DFT results

## rhombohedral Mg3IrO6 [R-3, rhombohedral]
hybrid DFT (HSE06) results
electronic permittivity: 5.08
refractive index: 2.25
birefringence: 0.074
reflectance below the gap: 0.149
electronic polarisability: 14.9 Å³ per formula unit